DFT results

[r²SCAN+rVV10] C12H12N2O3 in P-1: rate of change of the band gap with pressure = -98.3 meV/GPa, theoretical dE_g/d ln V = 1.38 eV, theoretical direct band gap deformation potential ∂Eg,dir/∂ln V = 1.31 eV, inverse volume compressibility = 14.0 GPa
[DFT-r2SCAN] cubic pyrochlore Y2Ge2O7: rate of change of the band gap with pressure = 62.5 meV/GPa, theoretical dE_g/d ln V = -13.5 eV, theoretical direct band gap deformation potential ∂Eg,dir/∂ln V = -12.9 eV, inverse volume compressibility = 216 GPa
[r²SCAN+U] BaCaVO(PO4)2 in P2_1/c: rate of change of the band gap with pressure = -2.2 meV/GPa, theoretical dE_g/d ln V = 0.19 eV, theoretical direct band gap deformation potential ∂Eg,dir/∂ln V = 0.14 eV, slope of ln(magnetic moment) vs. ln(volume) = 0.24, inverse volume compressibility = 84.7 GPa
[r²SCAN+U] MnH2P2O7 in C2/c: rate of change of the band gap with pressure = -10.8 meV/GPa, theoretical dE_g/d ln V = 0.64 eV, theoretical direct band gap deformation potential ∂Eg,dir/∂ln V = 0.61 eV, slope of ln(magnetic moment) vs. ln(volume) = 0.02, inverse volume compressibility = 59.2 GPa